According to DFT-r2SCAN, orthorhombic La2AsSe in Fmmm has a theoretical bandgap energy of 0.0 eV.